Calculated properties

| compound | symmetry | case | method | remark | result |
|---|---|---|---|---|---|
| YP | I4/mmm, no. 139 | - | PW91 | - | mean density of states in a window of roughly ±0.4 eV centred on E$_F$ 0.122 states/eV per atom |
| GeTiO4 | P-421m | (100) surface, 4.6 Å film | DFT-PBE | - | VBM depth below vacuum 8.13 eV |
| CdHgS$_2$ | Pmn2$_1$, no. 31 | (100) face, t$_{film}$ = 12.7 Å | SevenNet-0 (machine-learned potential) | - | surface formation energy 0.21 J/m² |
| CuAu-type InGaAs$_2$ | - | Li$_{\mathrm{i}}^{0}$ center, vs. pure elements, 32 atoms/cell | DFT-PBEsol | doubtful: it includes the strain energy of another functional's geometry | defect formation enthalpy ΔH$_f$ -0.25 eV |
| Th$_4$AsP$_3$ | Im$\bar{3}$m, no. 229 | Si$_{\mathrm{As}}$ center, 1 out of 4 | DFT-r2SCAN | - | lattice constant a 7.161 Å; average bond length at the dopant site (8 nearest neighbors) 3.072 Å; volume change per atom -0.042 % |
| Cr$_3$Fe$_4$ | C2/m, no. 12 | - | MEAM (force field) | - | Voigt–Reuss–Hill shear modulus 86.37 GPa; E$_{Hill}$ 223.9 GPa |
| ScSbSe$_2$Te | R3m, no. 160 | - | PET-OMat-S+D3(BJ) (machine-learned potential) | - | B$_0$ 45 GPa |
| ScVSi$_2$S$_2$ | P4mm, no. 99 | - | DFT-PBEsol | - | mean density of states in a window of roughly ±0.4 eV centred on E$_F$ 0.442 states/eV per atom |
| MgTiAgTl | F$\bar{4}$3m, no. 216 | (110) face, t$_{film}$ = 7.2 Å | DFT-PBE | - | calculated VBM–CBM gap 0.00 eV |
| rutile HfO2 | P42/mnm | (001) surface, 8.0 Å film | DFT-PBE | doubtful: it includes the strain energy of another functional's geometry | surface formation energy 2.16 J/m² |
| NbWS$_4$ | P$\bar{6}$m2, no. 187 | Bi$_{\mathrm{S}}$ center (next to 3 Nb), 1 out of 16 | PBE+D3(BJ) | - | mean density of states in a window of roughly ±0.4 eV centred on E$_F$ 0.294 states/eV per atom |
| BiCu | P6$_3$/mmc, no. 194 | (11$\bar{2}$0) face, t$_{film}$ = 4.4 Å | DFT-PBE | - | mean density of states in a window of roughly ±0.2 eV centred on E$_F$ 0.327 states/eV per atom |
| tetragonal AgGaS$_2$ | - | (110) face, t$_{film}$ = 6.1 Å | PET-OMat-S (machine-learned potential) | - | surface formation energy 0.35 J/m² |
| ZrTiAl$_2$Sb$_2$ | F222, no. 22 | - | DFT-r2SCAN | - | lattice constant a 5.428 Å; unit cell dimension b 9.265 Å; length of lattice vector c 9.432 Å |
| Ge$_2$SSe | Cm, no. 8 | v$_{\mathrm{Ge}}^{0}$ center (site 2 of 2), vs. pure elements, 36 atoms/cell | DFT-PBEsol | - | defect formation enthalpy ΔH$_f$ 0.61 eV |
| alpha-quartz GeO$_2$ | P3$_2$21, no. 154 | (0001) face, t$_{film}$ = 5.7 Å | DFT (LDA) | - | VBM depth below vacuum 8.52 eV |